Task: estimate the HSE06 result for monoclinic Ti5Te8 [C2/m].
Answer: density of states within about 0.4 eV of the Fermi level 0.504 states/eV per atom

Q: What does HISS give for the neutral Ir_Sb defect (4-fold site) in tetragonal Rh4IrSr2Sb3 [P-4m2] (simulation box of 30 atoms)?
A: The density of states within about 0.4 eV of the Fermi level is 0.524 states/eV per atom.

Q: What does PBEsol give for the Mn_Fe defect in orthorhombic Ni2Pt3CoFe2 [Pmmm] (1 out of 8)?
A: The density of states within about 0.4 eV of the Fermi level is 0.806 states/eV per atom, the spin polarisation near the Fermi level is -26.96 %, the net spin moment of the cell is 41.22 μB and the largest spin moment on one atom is 3.421 μB.

Q: What does r2SCAN give for the neutral Sr_Ca defect (next to 4 Au, 8 Ca and 1 Sr) in tetragonal AuCa2Sr [P4mm] (simulation box of 32 atoms)?
A: The density of states within about 0.4 eV of the Fermi level is 0.819 states/eV per atom.

Q: What does r2SCAN+rVV10 give for trigonal PtTe2 [P-3m1]?
A: The density of states within about 0.4 eV of the Fermi level is 0.367 states/eV per atom.

Task: estimate the PBEsol result for YZnIn6 [P4/mmm].
Answer: density of states within about 0.4 eV of the Fermi level 0.484 states/eV per atom

Task: estimate the r2SCAN result for the neutral Pt_Zr defect in tetragonal Pt2MnZr [P4/mmm] (simulation box of 32 atoms).
Answer: density of states within about 0.4 eV of the Fermi level 0.505 states/eV per atom, spin polarisation near the Fermi level -59.24 %, net spin moment of the cell 27.7 μB and largest spin moment on one atom 3.850 μB

Task: estimate the HSE06 result for the neutral In_Sn defect in monoclinic SnInAg [P2/m] (simulation box of 24 atoms).
Answer: density of states within about 0.4 eV of the Fermi level 0.312 states/eV per atom

Q: What does PBEsol give for the neutral Vac_Mg defect in orthorhombic Pt5Mg2Sb [Pbam] (simulation box of 32 atoms)?
A: The density of states within about 0.4 eV of the Fermi level is 0.323 states/eV per atom.

Q: What does r2SCAN give for Hf2Al [P63/mmc]?
A: The density of states within about 0.4 eV of the Fermi level is 0.794 states/eV per atom, the shear modulus (Hill average) is 66.57 GPa, the Young's modulus (Hill average) is 168.2 GPa, the elastic constant C11 is 210.6 GPa, the elastic constant C12 is 106.1 GPa and the elastic constant C13 is 52.08 GPa.

Task: estimate the r2SCAN+rVV10 result for tetragonal Pd5LaP [P4/mmm].
Answer: density of states within about 0.4 eV of the Fermi level 0.359 states/eV per atom

Task: estimate the r2SCAN result for the Ir_Rh defect (14-fold site) in tetragonal ZnRh3Hf4 [I4/mmm] (1 out of 12).
Answer: density of states within about 0.4 eV of the Fermi level 0.617 states/eV per atom